DFT results

According to r2SCAN meta-GGA, cubic Co<sub>4</sub>CrZr (#216) has a closest Co–Co contact distance of 2.40 Å, a nearest-neighbour bond length d(Cr–Co) of 2.82 Å and a nearest-neighbour bond length d(Zr–Co) of 2.82 Å.

At the r2SCAN meta-GGA level, Na5TcO4F2 (Amm2) shows a net spin moment of 0.00 Bohr magnetons per atom.

At the r2SCAN meta-GGA level, UAl3C3 (P63/mmc, hexagonal) shows a mean U Bader volume of 18.3 Å3, a mean Al Bader volume of 4.4 Å3 and a mean C Bader volume of 18.7 Å3.

At the r2SCAN+U level, orthorhombic Mn<sub>3</sub>Ca<sub>4</sub>O<sub>10</sub> (#61) shows a B<sub>0</sub> of 172 GPa.

According to r2SCAN+rVV10, trigonal Zr<sub>2</sub>PI<sub>2</sub> (#164) has a wavelength of the reflectance dip of 540 nm and a dip reflectivity R<sub>dip</sub> of 21 %.

At the r2SCAN meta-GGA level, tetragonal PdTi<sub>2</sub>ZrO (#140) (remark: metallic, and in good metals electrons carry most of the heat) shows an electronic thermal conductivity from the Wiedemann–Franz law at 300 K of 11 W/m·K, a bulk-to-shear modulus ratio of 2.72, a longitudinal sound velocity of 6.07 km/s, a transverse elastic wave velocity v<sub>t</sub> of 3.01 km/s, an average speed of sound of 3.38 km/s, a characteristic Debye temperature Θ of 411 K and a minimum phonon thermal conductivity of 1.1 W/m·K.

According to r2SCAN meta-GGA, W3Mo3Al2 (R32) has an interband part of Im ε(ω) at a photon energy of 3 eV of 23 and an interband part of Im ε(ω) at a photon energy of 5 eV of 15.

At the r2SCAN meta-GGA level, orthorhombic Ru<sub>5</sub>Mg<sub>2</sub>B<sub>4</sub> (#55) shows a ruthenium 4d density of states at the Fermi energy per eV per ruthenium atom of 0.78 and a boron 2p density of states at the Fermi energy per eV per boron atom of 0.093.

According to r2SCAN meta-GGA, hexagonal PtNi<sub>6</sub>Sb (#187) has a reflectance at a wavelength of 450 nm of 55 %, a reflectance at a wavelength of 550 nm of 63 %, a reflectance at a wavelength of 633 nm of 65 % and a reflectance at a wavelength of 650 nm of 65 %.

At the r2SCAN meta-GGA level, orthorhombic NpCaSr<sub>2</sub>N<sub>4</sub> (#42) shows a nearest-neighbour bond length d(Np–N) of 1.96 Å, a nearest-neighbour bond length d(Ca–N) of 2.47 Å and a nearest-neighbour bond length d(Sr–N) of 2.57 Å.

According to r2SCAN meta-GGA, PaIr3 (Pm-3m) has an elastic modulus c<sub>11</sub> of 444 GPa, an elastic modulus c<sub>12</sub> of 191 GPa and an elastic modulus c<sub>44</sub> of 147 GPa.

According to HSE06 hybrid DFT, orthorhombic Bi<sub>2</sub>Co<sub>2</sub>NbSc (#31) has a computed minimum direct band gap of 1.08 eV, a computed electronic band gap E<sub>g</sub> with SOC included of 1.01 eV and a computed smallest same-k valence-to-conduction gap with SOC of 1.06 eV.

At the r2SCAN meta-GGA level, tetragonal Ga<sub>4</sub>Hf<sub>2</sub>Y (#139) shows an yttrium 4d density of states at the Fermi energy per eV per yttrium atom of 0.68, a hafnium 5d density of states at the Fermi energy per eV per hafnium atom of 1.11, a gallium 4s density of states at the Fermi energy per eV per gallium atom of 0.014 and a gallium 4p density of states at the Fermi energy per eV per gallium atom of 0.22.

At the r2SCAN meta-GGA level, TiPdAl2 (P4/mmm) shows a nearest-neighbour bond length d(Pd–Al) of 2.63 Å and a nearest-neighbour bond length d(Ti–Al) of 2.82 Å.

According to r2SCAN+U shifted to the HSE06 gap, trigonal CrFeCu<sub>2</sub>O<sub>4</sub> (#164) has a long-wavelength limit of the optical refractive index n<sub>∞</sub> of 2.53, an electronic part of the relative permittivity (ε<sub>el</sub>) of 6.41, a n at 589 nm of 2.79, a long-wavelength Δn of 0.160, a birefringence Δn at 589 nm of 0.220 and a photon energy at which the direct absorption coefficient reaches 1 μm⁻¹ of 1.76 eV.

At the r2SCAN meta-GGA level, orthorhombic Zn<sub>3</sub>Lu (#62) shows a DOS at E<sub>F</sub> of 0.38 per eV per atom.

At the r2SCAN+U level, triclinic Mn<sub>2</sub>CoSr<sub>4</sub>O<sub>9</sub> (#1) shows a mean Sr Bader volume of 16.0 Å3, a mean Co Bader volume of 11.2 Å3, a mean Mn Bader volume of 6.5 Å3 and a mean O Bader volume of 13.2 Å3.

At the r2SCAN meta-GGA level, monoclinic AuPtCaSb<sub>2</sub> (#11) shows a calcium 3d density of states at the Fermi energy per eV per calcium atom of 0.13, a platinum 5d density of states at the Fermi energy per eV per platinum atom of 0.21, a gold 5d density of states at the Fermi energy per eV per gold atom of 0.072, an antimony 5s density of states at the Fermi energy per eV per antimony atom of 0.031 and an antimony 5p density of states at the Fermi energy per eV per antimony atom of 0.32.

According to r2SCAN+rVV10, Ba2Cu2ThSe5 (C2/m) has a hole effective mass along b of 0.62 m_0, an effective hole mass along a direction 6° from the a axis of 1.2 m_0 and a hole effective mass m<sub>h</sub>* at 6° from the (001) normal of 3.2 m_0.

According to r2SCAN meta-GGA, tetragonal ordered TiFeNiGa<sub>0.5</sub>Al<sub>0.5</sub> (#115) has a largest local spin moment inside an integration sphere of 1.61 μ_B, an average spin splitting in the highest 1 eV of occupied states of 0.029 eV, an avg. spin splitting (CBM to CBM + 1 eV) of 0.020 eV and an altermagnetic stabilisation energy, min E<sub>other</sub> − min E<sub>AM</sub> of 0.1 meV per magnetic atom.

According to r2SCAN meta-GGA, tetragonal AlGaAu<sub>2</sub>Ca (#119) has a color coordinate L* of 86, a redness (a*) of -4, a b* value of 6 and a C* value in CIELAB color space of 7.

At the r2SCAN+rVV10 level, RuHBrCl6 (C2) shows a m<sub>h</sub>* along c of 2.8 m_0, an effective hole mass m<sub>h</sub> along the reciprocal axis a* of 40 m_0 and a hole effective mass along b of 42 m_0.

At the r2SCAN+rVV10 level, monoclinic CeRbP<sub>2</sub>S<sub>6</sub> (#14) shows a nearest-neighbour bond length d(P–S) of 2.00 Å, a nearest-neighbour bond length d(Ce–S) of 2.97 Å and a nearest-neighbour bond length d(Rb–S) of 3.29 Å.

At the r2SCAN+rVV10 shifted to the HSE06 gap level, monoclinic C<sub>6</sub>H<sub>12</sub>N<sub>2</sub>S<sub>2</sub> (#14) shows a photon energy at which the direct absorption coefficient reaches 1 μm⁻¹ of 5.40 eV, a computed onset energy in excess of the band gap E<sub>g</sub> of 0.22 eV, a photon energy at which the direct absorption coefficient reaches 10 μm⁻¹ of 5.79 eV, a direct contribution to the absorption coefficient at 589 nm of 0.00 per μm and a maximum theoretical PV efficiency for a 0.5-micrometer-thick absorber (direct absorption only) of 0.0 %.

At the r2SCAN+U level, Cs4CaPu3O12 (R-3) shows a nearest-neighbour bond length d(Pu–O) of 1.94 Å, a nearest-neighbour bond length d(Ca–O) of 2.47 Å and a nearest-neighbour bond length d(Cs–O) of 3.12 Å.

At the r2SCAN meta-GGA level, VCoRhPt (Pmmm) shows a net spin moment of 0.20 Bohr magnetons per atom.

According to r2SCAN+rVV10, orthorhombic CdYbNa<sub>2</sub>Sb<sub>2</sub> (#26) has an average volume per atom of 27.0 Å3/atom.

According to r2SCAN meta-GGA, rhombohedral CuPt<sub>2</sub>Mg<sub>4</sub> (#166) has a real dielectric function ε<sub>1</sub>(633 nm) of -17 and an imaginary part of the relative permittivity at 633 nm of 15.

According to r2SCAN meta-GGA, YScIr (Pnma) has a color coordinate L* of 72, a redness (a*) of 4, a b* value of -4 and a C* value in CIELAB color space of 5.

At the r2SCAN meta-GGA level, Na2ZnSiS4 (I-4) shows a r²SCAN bandgap excluding SOC of 3.89 eV.

At the r2SCAN shifted to the HSE06 gap level, monoclinic strontium carbonate (SrCO<sub>3</sub>) (#11) shows a refractive index (589 nm, 21° from c) of 1.51, an index of refraction along b at a wavelength of 589 nm of 1.69 and a refractive index for 589 nm light polarised at an angle of 39° to the a-axis of 1.70. Experimentally, SrCO3 (Pnma) has a refractive index of 1.61 (at 589 nm).

According to r2SCAN meta-GGA, Y2MoO6 (P42/mnm) has an elastic modulus c<sub>11</sub> of 212 GPa, an elastic modulus c<sub>12</sub> of 154 GPa, an elastic modulus c<sub>13</sub> of 117 GPa, an elastic modulus c<sub>33</sub> of 369 GPa, an elastic modulus c<sub>44</sub> of 57.6 GPa and an elastic modulus c<sub>66</sub> of 152 GPa.